DFT results

compound & symmetry & system & method & electronic density of states near the Fermi level (within about 0.4 eV) [states/eV per atom] \\
\hline
orthorhombic Ni$_8$AgCu$_4$Sn$_3$ & Pmmm & germanium-for-tin substitution (Ge$_\text{Sn}$) (site 1 of 2), 1 of 6 replaced & r²SCAN & 0.454 \\
tetragonal MgRh$_2$Al & P4/mmm & - & LDA & 0.325 \\